Q: What does r²SCAN+rVV10 with HSE06 band edges give for Fm-3m NaI(100) on I4/mmm Li2CN2(213), fit 2?
A: The barrier height for holes going from the film to the substrate is -0.0573 eV and the barrier height for electrons going from the substrate to the film is -0.507 eV.